1. In-Ga-O in the amorphous phase (In:Ga at. ratio 1:1), O atom (neighbours Ga at 2.09 Å (which has 5 O), In at 2.13 Å (5 O), In at 2.25 Å (5 O), In at 2.51 Å (6 O)), melt-quench model no. 8, without defects, 1 eV smearing, energy calibration from the experimental ZnO peak position: LAK with a full core hole on r2SCAN geometries (remark: such values missed their lab check; a learned potential made the glass) O K-edge absorption threshold (taken at a cross-section of 0.25 Mb) 531.22 eV, O K-edge XAS intensity-weighted average energy (IWAE, 528–548 eV) 538.05 eV, E$_{peak}$ (O K-edge XAS, peak 1 of 2) 534.0 eV, position of the 2nd of 2 oxygen K-edge absorption peaks 537.5 eV
2. am-Ga$_2$O$_3$, Ga atom (bonded to 5 O; 2.64 Å from the defect) (the higher in coupling of 2 such) at an O vacancy holding two H (charge +2; as one H on metal and a hydroxyl; the missing O was bonded to 3 Ga; nearest metals Ga at 1.7 Å, Ga at 2.1 Å, Ga at 2.9 Å, Ga at 3.3 Å and Ga at 3.4 Å): DFT (r2SCAN) (remark: such values missed their lab check; a learned potential made the glass) ⁷¹Ga quadrupole coupling constant (C_Q) -13.3 MHz, quadrupolar asymmetry 0.33
3. individual manganese atom adsorbed on the (110) surface of tungsten under an equibiaxial compressive strain of 3%: DFT (PBEsol) (remark: the same calculation in r2SCAN+rVV10 missed its lab check on metal adatoms) atomic adsorption energy with respect to the isolated atom (negative means binding) -3.884 eV
4. the reaction (CH3)3CNH2* → (CH3)3CNH* + H* on Mo(110) precovered with 5.3 I per nm², 1.12 nm² cell: rev-vdW-DF2 (remark: this method missed its lab check on clean surfaces' barriers; the layer rearranges into a higher form than its reference, and a lower one may exist; any barrier to entering the layer is left out) transition-state energy referenced to the vapor-phase reactant 0.25 eV
5. amorphous In-Ga oxide (In:Ga = 2:1), O atom (neighbours In at 2.16 Å (which has 5 O), In at 2.17 Å (5 O), In at 2.21 Å (5 O), In at 2.31 Å (6 O); 2.88 Å from the defect) at an O vacancy holding two H (charge 0; as two H on metals; the missing O was bonded to 4 In; nearest metals In at 2.2 Å, In at 2.2 Å, In at 2.3 Å, In at 2.4 Å and Ga at 3.7 Å): LAK on r2SCAN geometries (remark: such values missed their lab check; a learned potential made the glass) ¹⁷O NMR quadrupolar coupling parameter C_Q -3.00 MHz, quadrupolar asymmetry 0.68
6. 6-layer stack of BN in Ab Bc Ca Bc Ca Bc stacking, stacking sequence read from the bottom up, capital letters denote anions: rev-vdW-DF2 (remark: not checked against measurements) VBM relative to the vacuum level above -5.897 eV, conduction-band minimum (CBM) measured from the upper-surface vacuum level -1.770 eV
7. amorphous Ga-Zn oxide (Ga:Zn = 1:2), O atom (bonded to 1 Ga and 2 Zn; 2.87 Å from the defect) at an O vacancy holding two H (charge 0; as two H on metals; the missing O was bonded to 1 Ga and 3 Zn; nearest metals Ga at 1.7 Å, Zn at 2.2 Å, Zn at 2.4 Å, Zn at 2.5 Å and Zn at 3.3 Å): DFT (r2SCAN) (remark: not checked against measurements; a learned potential made the glass; includes a lasting rearrangement of the glass; with the core hole its sign may differ) initial-state O 1s binding energy relative to the average for oxygen in the defect-free film 0.17 eV, change in the atom's initial-state O 1s binding energy on introducing the defect -0.12 eV
8. zinc-blende GaP [F$\bar{4}$3m, cubic], N–S complex (N$_{\mathrm{P}}$–S$_{\mathrm{P}}$), charge 0, spin 1/2, about Cs symmetry, nucleus: Ga with 4 P at 2.36 to 2.37 Å, 7.33 Å from the atom with the most spin: hybrid DFT (HSE06) (remark: this charge is never the stable one; rough, as it's sensitive to the k-mesh; the isotropic part lacks core polarization) isotropic hf interaction constant a of ⁶⁹Ga 87.0 MHz, ⁶⁹Ga anisotropic hyperfine parameter b (A∥ = a + 2b) 2.23 MHz
9. interstitial N atom beneath the θ-CuAl$_2$(001) surface with Al termination, most favorable subsurface site in the 2.15–5 Å depth range for the most weakly adsorbed atom at a coverage of 5.5 N atoms per nm² (4 per supercell), the rest left on the surface: rev-vdW-DF2 ν$_{min}$(N) (lowest of 3 modes, fixed host) 513 cm^-1, middle of three vibrational eigenfrequencies with only the N atom free to move 519 cm^-1, N local vibrational mode (LVM) frequency, highest of three, host frozen 542 cm^-1
10. GaN model cluster Ga(OH)F(H$_2$O)-NHGa(OH)$_2$(H$_2$O) at the second transition state of its gallium–nitrogen bond scission by HF in aqueous medium, 3 further explicit waters, etchant at 1 mol/L, a path on which the metal first binds the new group; at this point: Ga-N breaks: B3LYP-D4/C-PCM Ga–N(leaving group) distance 3.060 angstrom, magnitude of the imaginary wavenumber 106 cm^-1
11. Si(111) with an on-top H monolayer (one per top Si) plus an additional 5.2 HCl per nm², recoil ejection of SiHCl2 from the surface, T = 0 K, supercell area 1.15 nm², outward normal recoil of the whole SiHCl$_2$ species, with its Si atom 2.82 Å deeper than the topmost atom and 1 Si–Si bond to the surface: DFT (r2SCAN) length of its Si-Si bond to the surface (before the kick) 2.34 Å, average length of the Si-Cl bonds within the group before the kick 2.05 angstrom, Si-H bond distance internal to the group, pre-kick 1.48 angstrom, total Bader charge of the group before recoil -0.23 e
12. amorphous HfO$_2$ film on amorphous In$_2$O$_3$, In atom (bonded to 4 O at 2.02 to 2.34 Å and 1 N at 2.17 Å; bonded to the added N; 2.2 Å into the amorphous In2O3 from the interface) at an O vacancy with 2 N in place of 2 O beside it (charge +3; spin moment 1 μB; 1.0 Å into the amorphous In2O3 from the interface) in a stack: PBEsol ΔSCF on HSE06 geometries (remark: atoms' shifts narrowly missed their lab check; one small model of the interface; the mean of any spin-split line; includes a wider rearrangement of the stack; an unsure alignment; atoms move off their sites; the defect has rebonded away from its first site) E$_B$ − ⟨E$_B$⟩ for In 3d (average taken inside the amorphous In$_2$O$_3$ without the defect) 0.09 eV
13. Al$_2$O$_3$/4H-SiC(0001) interface, O atom (bonded to 4 Al at 1.86 to 2.18 Å; 4.3 Å from the defect's centre; 3.1 Å into the amorphous Al2O3 from the interface at the Si face (0001) of 4H-SiC) at an O vacancy (charge 0; 5.3 Å into the amorphous Al2O3 from the interface at the C face (000-1) of 4H-SiC) in a stack: r2SCAN ΔSCF on HSE06 geometries (remark: atoms' shifts narrowly missed their lab check; one small model of the interface) E$_B$ − ⟨E$_B$⟩ for O 1s (average taken inside the amorphous Al$_2$O$_3$ without the defect) -0.36 eV
14. one Nb atom on free-standing monolayer 1H-MoS2 with Nb in place of one Mo: RPBE on r2SCAN+rVV10 geometries (remark: the same calculation in r2SCAN+rVV10 missed its lab check; a lower state that displaces an atom of the sheet isn't counted) −ΔE$_{ads}$ at the most stable site, relative to the free atom 3.40 eV, energy relative to an adatom on the pristine sheet at its deepest site -1.25 eV
15. α-GaN, Fe–N complex (Fe$_{\mathrm{Ga}}$–N$_{\mathrm{i}}$), overall spin moment 3 μB when the defect charge is +1, 4 μB when it is 0, metastable arrangement when it is +1: HISS (remark: may be a broken-symmetry spin state; such values missed their lab check) structural relaxation energy of the q = +1 state from the atomic positions of the q = 0 state 0.75 eV, Huang–Rhys factor for lattice relaxation after the charge-state change 0 → +1, evaluated in charge state +1 15, ħΩ (charge +1, +1/0 configuration coordinate) 46 meV, structural relaxation energy of the q = 0 state from the atomic positions of the q = +1 state 0.61 eV, Huang–Rhys factor for lattice relaxation after the charge-state change +1 → 0, evaluated in charge state 0 11, ħΩ (charge 0, +1/0 configuration coordinate) 49 meV
16. reactant complex (RC) for the abstraction Ta(CH$_3$)$_3$Cl$_2$(g) + Cl(g) → Ta(CH$_2$)(CH$_3$)$_2$Cl$_2$(g) + HCl(g), multiplicity: doublet: ωB97X-D3(BJ) interatomic distance R(C-H) for the bond cleaved during the reaction 1.10 angstrom, Mayer bond index of the C-H bond that the reaction cleaves 0.93, r(Cl–H) for the bond made in the reaction 2.84 angstrom, Mayer bond index of the Cl-H bond that the reaction creates 0.00